Computed values

compound & space group & system & method & remark & result \\
\hline
VIr$_{2}$Co & #123 & Ti atom occupying a vanadium lattice site, on 1 of 8 sublattice sites & MS1 & - & electronic DOS in a window of about ±0.4 eV centered on the Fermi energy 0.543 states/eV per atom \\
Ba$_{2}$PtAs$_{2}$ & #12 & Si atom occupying an As lattice site (3-fold site), on 1 of 12 sublattice sites & HSE06 & - & electronic DOS in a window of about ±0.4 eV centered on the Fermi energy 0.257 states/eV per atom \\
hcp Ni & #194 & Ir substitutional, on 1 of 36 sublattice sites & mBEEF & - & electronic DOS in a window of about ±0.4 eV centered on the Fermi energy 1.014 states/eV per atom; DOS spin polarization near E$_{F}$ -67.03 %; max. atomic spin moment m$_{s}$ 0.824 Bohr magnetons \\
CaAl$_{2}$Si$_{2}$ & #194 & As atom occupying a Si lattice site, on 1 of 12 sublattice sites & LDA & - & electronic DOS in a window of about ±0.4 eV centered on the Fermi energy 0.189 states/eV per atom \\
Mn2Ga5 & P4/mbm & V substituting for Mn, 1 in 12 & PBEsol & - & electronic DOS in a window of about ±0.4 eV centered on the Fermi energy 0.461 states/eV per atom; DOS spin polarization near E$_{F}$ -11.54 %; total magnetic moment per cell 23.31 Bohr magnetons; max. atomic spin moment m$_{s}$ 2.341 Bohr magnetons \\
CaLa$_{2}$CoBi & #123 & neutral Bi interstitial, supercell size: 30 atoms & PBEsol & - & electronic DOS in a window of about ±0.4 eV centered on the Fermi energy 0.628 states/eV per atom \\
Heusler FeCo$_{2}$Ga & - & Al atom occupying a Fe lattice site, on 1 of 8 sublattice sites & r2SCAN+rVV10 & - & electronic DOS in a window of about ±0.4 eV centered on the Fermi energy 0.484 states/eV per atom; DOS spin polarization near E$_{F}$ -18.63 %; total magnetic moment per cell 36.78 Bohr magnetons; max. atomic spin moment m$_{s}$ 2.965 Bohr magnetons \\
Sc2NiAl8 & P4/mmm & Ti substituting for Sc, 1 in 8 & HSE06 & - & electronic DOS in a window of about ±0.4 eV centered on the Fermi energy 0.268 states/eV per atom \\
La$_{2}$Pt$_{3}$As & #69 & Bi atom occupying an As lattice site, on 1 of 6 sublattice sites & r2SCAN+D3(BJ)-ATM & - & electronic DOS in a window of about ±0.4 eV centered on the Fermi energy 0.439 states/eV per atom \\
V$_{2}$MoGe$_{2}$ & #127 & - & LDA & - & electronic DOS in a window of about ±0.4 eV centered on the Fermi energy 0.901 states/eV per atom \\
Ta2NbO6 & P42/mnm & - & r2SCAN+D3(BJ) & - & electronic DOS in a window of about ±0.4 eV centered on the Fermi energy 0.283 states/eV per atom \\
Mo$_{2}$C & #58 & neutral C vacancy defect, supercell size: 24 atoms & PBEsol & doubtful: the average over energy may be far from the value at the Fermi level itself, and can even change the other way & electronic DOS in a window of about ±0.4 eV centered on the Fermi energy 0.586 states/eV per atom \\
Hf2Pd3In & P-3m1 & Cd substituting for In, 1 in 6 & r²SCAN & - & electronic DOS in a window of about ±0.4 eV centered on the Fermi energy 0.575 states/eV per atom \\
SnSi$_{6}$CGe$_{6}$ & #1 & neutral Ge vacancy defect (site 2 of 6), supercell size: 28 atoms & HSE06 & - & electronic DOS in a window of about ±0.4 eV centered on the Fermi energy 0.119 states/eV per atom \\
kotulskite (PdTe) & #194 & Bi atom occupying a Te lattice site, on 1 of 16 sublattice sites & PBEsol & - & electronic DOS in a window of about ±0.4 eV centered on the Fermi energy 0.483 states/eV per atom \\
Zr$_{6}$VTe$_{2}$ & #189 & Br atom occupying a Te lattice site, doped with 16.7% bromine & HSE06 & - & electronic DOS in a window of about ±0.4 eV centered on the Fermi energy 0.620 states/eV per atom \\
SrCa$_{2}$YPt & #123 & neutral Ca-on-Y antisite, supercell size: 30 atoms & r2SCAN+D3(BJ)-ATM & - & electronic DOS in a window of about ±0.4 eV centered on the Fermi energy 0.750 states/eV per atom \\
BaMg$_{2}$AgGe & #107 & Si atom occupying a Ge lattice site, on 1 of 5 sublattice sites & PBEsol & - & electronic DOS in a window of about ±0.4 eV centered on the Fermi energy 0.452 states/eV per atom \\
Ti$_{3}$Ge & #223 & neutral Ge vacancy defect, supercell size: 32 atoms & PBEsol & - & electronic DOS in a window of about ±0.4 eV centered on the Fermi energy 1.407 states/eV per atom \\
CrNi$_{7}$ & #187 & - & SCAN+rVV10 & - & electronic DOS in a window of about ±0.4 eV centered on the Fermi energy 1.187 states/eV per atom; DOS spin polarization near E$_{F}$ -28.45 %; max. atomic spin moment m$_{s}$ 2.697 Bohr magnetons \\
HfTa4Si3 & I4/mcm & - & HISS & - & electronic DOS in a window of about ±0.4 eV centered on the Fermi energy 0.455 states/eV per atom \\
TiMoC$_{2}$ & #166 & - & r²SCAN & - & electronic DOS in a window of about ±0.4 eV centered on the Fermi energy 0.332 states/eV per atom \\
NaLiTiCrSe$_{4}$ & #10 & - & MS0 & - & electronic DOS in a window of about ±0.4 eV centered on the Fermi energy 0.288 states/eV per atom; DOS spin polarization near E$_{F}$ 99.76 %; max. atomic spin moment m$_{s}$ 3.069 Bohr magnetons \\
Mg15Sc & P-6m2 & Li substituting for Mg (site 3 of 5), 1 in 45 & HSE06 & - & electronic DOS in a window of about ±0.4 eV centered on the Fermi energy 0.395 states/eV per atom \\
Ba$_{3}$Ti$_{2}$InO$_{9}$ & #164 & - & r²SCAN & - & electronic DOS in a window of about ±0.4 eV centered on the Fermi energy 0.453 states/eV per atom; DOS spin polarization near E$_{F}$ -45.26 %; max. atomic spin moment m$_{s}$ 0.235 Bohr magnetons \\
Nb$_{6}$IrSn & #200 & - & r²SCAN & - & electronic DOS in a window of about ±0.4 eV centered on the Fermi energy 0.996 states/eV per atom \\
MgFeBi2O6 & R3 & Sc substituting for Mg, 1 in 4 & BEEF-vdW & - & electronic DOS in a window of about ±0.4 eV centered on the Fermi energy 0.208 states/eV per atom; DOS spin polarization near E$_{F}$ -2.95 %; total magnetic moment per cell 16.86 Bohr magnetons; max. atomic spin moment m$_{s}$ 3.932 Bohr magnetons \\
Y$_{3}$Ge$_{2}$Si$_{2}$ & #2 & - & SOGGA & - & electronic DOS in a window of about ±0.4 eV centered on the Fermi energy 0.425 states/eV per atom \\
Hf3Ge2 & P4/mbm & - & SOGGA11 & - & electronic DOS in a window of about ±0.4 eV centered on the Fermi energy 0.650 states/eV per atom \\
Pt$_{2}$GaSi & #11 & neutral Si vacancy defect, supercell size: 32 atoms & HSE12s & - & electronic DOS in a window of about ±0.4 eV centered on the Fermi energy 0.241 states/eV per atom \\
Ba$_{2}$Au$_{4}$AlGe$_{3}$ & #115 & neutral Ge-on-Au antisite (site 3 of 3), supercell size: 30 atoms & HSE06 & - & electronic DOS in a window of about ±0.4 eV centered on the Fermi energy 0.359 states/eV per atom \\
Mo$_{4}$NiCuAl$_{10}$ & #47 & neutral Mo-on-Al antisite (next to 8 Al and 4 Mo), supercell size: 32 atoms & optPBE-vdW & - & electronic DOS in a window of about ±0.4 eV centered on the Fermi energy 0.463 states/eV per atom \\